Q: What does rev-vdW-DF2 give for the Pt(CH3)(CO)* → Pt(CH3)* + CO* step on the Si-terminated PtSi(011) surface, indexed with b < a < c (remark: this method puts whole depositions too far uphill; a pose with a barely broken bond is lower)?
A: The reaction energy with each species adsorbed separately is 0.74 eV.

Q: What does RPBE//r2SCAN+rVV10 give for the reaction SiMe2(nOct)(NMe2) → C12H28NSi* + H* (by C-H scission; SiMe2(nOct)(NMe2) = (dimethylamino)dimethyl(octyl)silane) on bare Cu(111) (1.48 nm² cell) (remark: not checked against measurements)?
A: The adsorbed-product state energy with respect to the isolated reactants (with annealing of the surface) is 2.15 eV.

Task: estimate the r2SCAN+rVV10//rev-vdW-DF2 result for the reaction cyclo[C(C(C)(CH2))CH(O)CC(C)CHCH]* → CH2C(C)CCHCHC(C)CCHO* on Ru(0001) (remark: not checked against measurements).
Answer: reaction energy with each species adsorbed separately -0.61 eV

Task: estimate the r2SCAN+rVV10//rev-vdW-DF2 result for the dissociation of adsorbed SiH2Cl2 into adsorbed SiH2Cl and Cl on Mo(321) (remark: not checked against measurements).
Answer: reaction energy with each species adsorbed separately -3.81 eV

Task: estimate the optB88-vdW//rev-vdW-DF2 result for the reaction Ti(C6H6)* → Ti(cyclo[CCHCHCHCHCH])* + H* on Si-terminated TiSi(210) (axes b < c < a) (remark: this method puts whole depositions too far uphill).
Answer: reaction energy with each species adsorbed separately 0.06 eV

Task: estimate the rev-vdW-DF2//r2SCAN+rVV10 result for the reaction O-H* + Ru(EtCp)2 → O-Ru(EtCp)* + EtCpH (Ru(EtCp)2 = bis(ethylcyclopentadienyl)ruthenium) at a full inhibitor layer of acetic acid (bound by AcOH + OH* → C2H3O2* + H2O; 5.4 per nm²), less one molecule per cell, on amorphous Al2O3 surface with an OH density of 7.2 nm⁻² (A = 1.11 nm² per cell) (remark: not checked against measurements; one patch of a glass that a learned potential made; the reference layer relaxed to a lower form; the slab has a lower form).
Answer: energy change of reaction from isolated reactants to adsorbed products 1.29 eV and reaction energy between isolated reactants and isolated products 1.98 eV

Q: What does HSE06-D3(BJ)//r2SCAN+rVV10 give for the reaction [C4H9S]* + MoO2Cl2 → Cl* + [C4H9S]MoO2Cl at a full inhibitor layer of butanethiol (bound by BuSH + OH* → C4H9S* + H2O; 2.7 per nm²) on amorphous TiO2 surface with an OH density of 4.1 nm⁻² (A = 1.46 nm² per cell) (remark: not checked against measurements; in the adsorbed product the ligand only bridges to the surface; one patch of a glass that a learned potential made)?
A: The energy change of reaction from isolated reactants to adsorbed products is -1.42 eV.

Q: What does HSE06-D3(BJ)//r2SCAN+rVV10 give for the reaction [C4H12NSi]* + Ru(tmm)(CO)3 → [C4H12NSi]Ru(tmm)(CO)2* + CO (Ru(tmm)(CO)3 = tricarbonyl(trimethylenemethane)ruthenium) at a full inhibitor layer of bis(dimethylamino)dimethylsilane (bound by SiMe2(NMe2)2 + H* → SiC4H12N* + C2H7N; 3.1 per nm²) on amorphous Ta2O5 surface with an OH density of 4.7 nm⁻² (A = 1.27 nm² per cell) (remark: not checked against measurements; one patch of a glass that a learned potential made; the slab has a lower form)?
A: The energy change of reaction from isolated reactants to adsorbed products is 0.94 eV and the reaction energy between isolated reactants and isolated products is 1.14 eV.

Task: estimate the RPBE//r2SCAN+rVV10 result for the reaction O-H* + (O)2SiH(NMe2)* → (O)3SiH* + HNMe2 (later ligand exchange; following O-H* + SiH(NMe2)3 → O-SiH(NMe2)2* + HNMe2 and then O-H* + O-SiH(NMe2)2* → (O)2SiH(NMe2)* + HNMe2; the grafted Si is bonded to two O of the surface) on amorphous SiO2 with 4.1 OH per nm² (1.45 nm² cell) (remark: not checked against measurements; one patch of a glass that a learned potential made).
Answer: reaction energy to the separated products at the best site found 0.48 eV

Q: What does r2SCAN+rVV10//rev-vdW-DF2 give for the Langmuir–Hinshelwood step cyclo[CCCHCHCHCH](a) + O(a) → cyclo[CCCCHCHCH](a) + OH(a) over Ir(111) (remark: not checked against measurements)?
A: The reaction energy with each species adsorbed separately is 0.89 eV.

Task: estimate the optB88-vdW//rev-vdW-DF2 result for the reaction CH3CH2OH* → CH2CH2OH* + H* on Rh(111) precovered with 6.0 Cl per nm² (1.01 nm² cell) (remark: not checked against measurements).
Answer: reaction energy with each species adsorbed separately 0.42 eV

Q: What does rev-vdW-DF2//r2SCAN+rVV10 give for the reaction Hacac → acac* + H* (by O-H scission; Hacac = acetylacetone (enol)) on clean Co(0001) (A = 0.84 nm² per cell) (remark: not checked against measurements)?
A: The energy change of reaction from isolated reactants to adsorbed products is -1.45 eV.

Task: estimate the optB88-vdW//rev-vdW-DF2 result for the reaction Ta(CH3NCH2)(N(CH3)2)4* → Ta(N(CH3)2)4* + CH3NCH2* on Si-terminated TaSi2(10-12) (remark: this method puts whole depositions too far uphill).
Answer: reaction energy with each species adsorbed separately -1.31 eV

Q: What does RPBE//r2SCAN+rVV10 give for the etch step *AgCl + *Cl → AgCl2(g) (the Ag is an adatom, and takes Cl from the terrace) on Ag(111) with 0.9×10¹⁴ cm⁻² Cl adsorbed on the terrace (surface area of 1.15 nm² per cell) (remark: not checked against measurements; the open-shell product is less sure)?
A: The reaction energy to the separated products is 1.88 eV, the E_des of the gaseous product is 1.85 eV and the desorption energy of the gas-phase product from its most stable adsorbed configuration found is 2.13 eV.

Q: What does optB88-vdW//rev-vdW-DF2 give for AlH2F(ads) → AlH2(ads) + F(ads) on RhAl(110) with mixed Al/Rh termination (remark: this method puts whole depositions too far uphill)?
A: The reaction energy with each species adsorbed separately is 1.08 eV.

Q: What does RPBE//rev-vdW-DF2 give for SiFI2* ⟶ SiI2* + F* at the Si-terminated (011) facet of IrSi (lattice constants b < a < c) (remark: not checked against measurements)?
A: The reaction energy with each species adsorbed separately is -0.60 eV.

Q: What does optB88-vdW//rev-vdW-DF2 give for the reaction TiBr4* + AlH3* → AlH3Br* + TiBr3* on Al-terminated Al3Ti(110) (remark: this method puts whole depositions too far uphill; the program warned about an electronic state)?
A: The reaction energy with each species adsorbed separately is 0.13 eV.

Task: estimate the optB88-vdW//rev-vdW-DF2 result for the reaction Sc(N(CH3)2)2* → Sc(N(CH3)2)* + N(CH3)2* on Al/Sc-terminated Al3Sc(111) (remark: this method puts whole depositions too far uphill).
Answer: reaction energy with each species adsorbed separately 0.67 eV

Q: What does r2SCAN on r2SCAN+rVV10 geometries give for the reaction P-O + NH3 → P-NH2 + H-O of one molecule with one P-O bond in B/P co-doped amorphous silica (3 B and 2 P per 14 Si, Si28B6P4O75 supercell) (minimum encountered when sampling such bonds) (remark: the same calculation in r2SCAN+rVV10 missed its lab check on reaction energies; the glass is a bond-switching model)?
A: The energy of reaction from the separated gas molecule and glass, negative when energetically favored is -0.45 eV.

Task: estimate the RPBE//rev-vdW-DF2 result for CH3C(C)NCHC* + O* -> CH2C(C)NCHC* + OH* on Ni (111) (remark: not checked against measurements).
Answer: reaction energy with each species adsorbed separately 1.28 eV

Task: estimate the optB88-vdW//r2SCAN+rVV10 result for the reaction Mo(MeCp)(CO)2(NO) → Mo(MeCp)(CO)(NO)* + CO* (Mo(MeCp)(CO)2(NO) = dicarbonyl(methylcyclopentadienyl)(nitrosyl)molybdenum) at a full inhibitor layer of butanethiol (bound by BuSH → C4H9* + S* + ½ H2; 2.7 per nm²) on bare W(110) (1.48 nm² cell) (remark: not checked against measurements; other bonds change too; the inhibitors move aside, over an unknown barrier).
Answer: energy change of reaction from isolated reactants to adsorbed products -5.98 eV

Task: estimate the rev-vdW-DF2 result for the reaction Ti(N(CH3)2)2Cl* → Ti(N(CH3)2)2* + Cl* on Al-terminated γ-TiAl(110) (remark: this method puts whole depositions too far uphill).
Answer: reaction energy with each species adsorbed separately 0.46 eV

Task: estimate the r2SCAN+rVV10//rev-vdW-DF2 result for the reaction ZrI4* + H* → ZrI3* + HI* on Si-terminated ZrSi2(021) (axes c < a < b) (remark: this method puts whole depositions too far uphill).
Answer: reaction energy with each species adsorbed separately 1.27 eV

Q: What does rev-vdW-DF2//r2SCAN+rVV10 give for the etch step (*N)2Si(OH)2 + H2O(g) → (*N)Si(OH)3 + *NH (H2O breaking the Si-N back bond; once the site has reacted with 1 H2O) on amorphous Si3N4 with NH2 and NH surface densities of 4.3 and 4.3 nm⁻² (Si center, neighbors before reaction O (1.63 Å), O (1.66 Å), N (1.75 Å) and N (1.79 Å), scission of the 1.75 Å bond, 1.16 nm² cell) (remark: not checked against measurements; its edge-sharing tetrahedra may be unusually reactive; one patch of a glass that a learned potential made; one site of one small amorphous model; the surface is metastable, as it has a lower form)?
A: The reaction energy from separated reactants to product is 0.24 eV.

Task: estimate the rev-vdW-DF2 result for CH3C(CH)OH(ads) → CH3C(CH)O(ads) + H(ads) on CoAl(110) with mixed Al/Co termination (remark: not checked against measurements).
Answer: reaction energy with each species adsorbed separately -0.69 eV

Q: What does RPBE//rev-vdW-DF2 give for the Langmuir–Hinshelwood step RuCl4* + SiI3* → RuCl3* + SiClI3* on the mixed Ru–Si termination of RuSi(110) (structure type CsCl) (remark: this method puts whole depositions too far uphill)?
A: The reaction energy with each species adsorbed separately is 0.67 eV.

Task: estimate the PBE0-D3(BJ) on r2SCAN+rVV10 geometries result for the reaction Ta-N + H2O → Ta-OH + H-N of one molecule with one Ta-N bond in amorphous Ta3N5 (at one 2.09 Å bond picked as typical, with the attacked Ta bonded to 5 N, and the leaving N to 4 Ta at angles of 97°, 99° and 148° to the bond) (remark: the same calculation in r2SCAN+rVV10 missed its lab check on reaction energies; a learned potential made the glass; other bonds change too; the search is unsure in glasses with a metal; the attacked bond doesn't fully break).
Answer: energy of reaction from the separated gas molecule and glass, negative when energetically favored 0.05 eV

Task: estimate the r2SCAN+rVV10 result for the reaction EtOH → OEt* + H* (by O-H scission; EtOH = ethanol) on clean Pt(111) (A = 1.07 nm² per cell) (remark: not checked against measurements; its electronic state is in doubt).
Answer: adsorbed-product state energy with respect to the isolated reactants (with annealing of the surface) -0.41 eV

Task: estimate the HSE06-D3(BJ)//r2SCAN+rVV10 result for the reaction C (adatom) + Si (top layer) → C (top layer) + Si (adatom) (an adatom's exchange into the top layer) on clean Si0.5Ge0.5(001)-2×1, strained to the lattice of Si (−2.0%) (2.36 nm² cell) (remark: not checked against measurements; one random arrangement of the alloy).
Answer: E_rxn -0.38 eV

Task: estimate the HSE06-D3(BJ)//r2SCAN+rVV10 result for the reaction C2H4(g) → C2H4* (addition to dangling bonds; one C atom bonds to each site) at neighbouring atoms of two dimers in one row (bare Ge and bare Ge) on adsorbate-free Si(001)-(2×1) (A = 2.36 nm² per surface cell) (remark: not checked against measurements; a state with two lone dangling bonds may have a lower, spin-polarized form).
Answer: reaction energy relative to the separated reactants -1.41 eV

Task: estimate the r2SCAN+rVV10 result for the reaction Si-C + CH3OH → Si-OCH3 + H-C of one molecule with one Si-C bond in hydrogenated amorphous silicon carbonitride (SiCN:H) with 39% H (modelled as Si36N22C28H54) (at one 1.96 Å bond picked for a low transition state, with the attacked Si bonded to 1 N and 3 C, and the leaving C to 1 H and 3 Si at angles of 102°, 111° and 121° to the bond) (remark: this method missed its lab check on reaction energies; the glass is a bond-switching model).
Answer: energy of reaction from the separated gas molecule and glass, negative when energetically favored -1.43 eV

Task: estimate the RPBE//rev-vdW-DF2 result for the reaction ScCl2* → ScCl* + Cl* on Sc/Si-terminated ScSi(010) (axes c < a < b) (remark: this method puts whole depositions too far uphill; the program warned about an electronic state).
Answer: reaction energy with each species adsorbed separately 0.77 eV